First-principles data

Si (Fd-3m), Si-site Fe impurity at the 30-degree Shockley partial dislocation, Burgers vector 1/6⟨112⟩, line along ⟨110⟩, glide plane (111), core structure: glide set, with its core atoms paired along the line, one defect per 15.4 Å of line by r²SCAN (remark: this method missed its lab check) => binding energy to the dislocation (positive = attractive) at a Fermi level 0.14 eV above the VBM 0.86 eV, binding energy to the dislocation (positive = attractive) at a Fermi level 0.73 eV above the VBM 0.83 eV